Within r²SCAN, a Zn atom (bonded to 4 O at 1.96 to 2.16 Å) in amorphous gallium zinc oxide with an atomic Ga:Zn ratio of 1:2 (defect-free, melt-quenched sample 4) (remark: such values missed their lab check; a learned potential made the glass) is found to have a ⁶⁷Zn quadrupole coupling C_Q (eQV_zz/h) of 31.5 MHz and an electric field gradient asymmetry parameter of 0.19.